First-principles data

Crystal & Space group & System & Theory & Remark & Largest atomic spin magnetic moment [Bohr magnetons] \\
\hline
CoTcCl6 & P-31m & - & MGGAC & - & 2.629 \\
Ag2Cu3F8 & C2/m & (110) surface, 10.2 Å film & r2SCAN+rVV10 & - & 0.770 \\
CsAgRuBr$_{3}$Cl$_{3}$ & P1 & - & HSE06 & doubtful: the cells may be in different spin or electronic states, so their differences needn't come from the stated change & 1.576 \\
LaIrSbO$_{6}$(11$\bar{2}$0) surface & P312 & film 5.3 angstroms in thickness & HSEsol & - & 0.425 \\
alpha-TeVO$_{4}$ & - & - & PBEsol & - & 0.781 \\
Li2CuRhO4 & P2/m & neutral Li vacancy (6-fold site), 32-atom cell & r2SCAN & - & 0.510 \\
η-Ti$_{4}$Cu$_{2}$O & - & - & HSE03 & - & 0.444 \\
Rb$_{2}$MnHgCl$_{6}$ & R$\bar{3}$ & - & r2SCAN & not the ground state & 4.517 \\